With PBE+D3(BJ), we obtain for Mg3Zn2Se5 in Immm a formation energy of -0.98 eV per atom. Calculations on Pb2SSe in R-3m with PBEsol yield a formation energy of -0.54 eV per atom. With TPSS, we obtain for Ba2BiTaO6 in C2/m (remark: doubtful: it includes the strain energy of another functional's geometry) a formation energy of -2.57 eV per atom. Calculations on PtAuIn4 in R-3m with PBE (remark: doubtful: it includes the strain energy of another functional's geometry) yield a formation energy of -0.35 eV per atom. With SevenNet-0 (machine-learned potential), we obtain for Cd2SeSO8 in Pm a formation energy of -1.14 eV per atom. With PBEsol, we obtain for ZrTa2B3 in P-3m1 a formation energy of -0.61 eV per atom. With r²SCAN, we obtain for SnSi2O6 in C222 (remark: doubtful: it includes the strain energy of another functional's geometry) a formation energy of -2.50 eV per atom. With PET-OMat-S (machine-learned potential), we obtain for RuCoPtSi6 in P3m1 a formation energy of -0.40 eV per atom. With PW91, we obtain for ZrPdSi2 in Pmc21 a formation energy of -0.48 eV per atom. With r2SCAN+rVV10, we obtain for InBAsSb in R3m a formation energy of 0.11 eV per atom. Calculations on CsRbPbCl6 in F-43m with SevenNet-0 (machine-learned potential) yield a formation energy of -1.42 eV per atom. Calculations on Hf5As5O2 in C2/m with AM05 yield a formation energy of -1.41 eV per atom. Calculations on VAsF in P3m1 with PBE+D2 (remark: doubtful: it includes the strain energy of another functional's geometry) yield a formation energy of -1.15 eV per atom. With r²SCAN, we obtain for SrInSn in P63/mmc a formation energy of -0.63 eV per atom. With LDA, we obtain for CsLaAl2Ge2 in Pmm2 (remark: doubtful: it includes the strain energy of another functional's geometry) a formation energy of -0.22 eV per atom. Calculations on Na5InSe2S2 in P21 with LDA (remark: doubtful: it includes the strain energy of another functional's geometry) yield a formation energy of -1.04 eV per atom.